DFT results

According to r2SCAN, PbZnF6 in R-3 has a root mean square atomic displacement (Pb, ∥ c, 298 K) of 0.090 angstrom, a Pb RMS displacement ⊥ c at 298 K of 0.101 angstrom, a root mean square atomic displacement (Zn, ∥ c, 298 K) of 0.098 angstrom, a Zn RMS displacement ⊥ c at 298 K of 0.109 angstrom, a root mean square atomic displacement (F, ∥ c, 298 K) of 0.135 angstrom and a F RMS displacement ⊥ c at 298 K of 0.132 angstrom.

According to HSE06 + spin-orbit coupling, p-type transport in LuSF in #166 has a maximum power factor per unit relaxation time (PF/τ) for Seebeck magnitudes ≥ 100 μV/K at 300 K of 5.4 ×10¹⁰ W/(m K² s).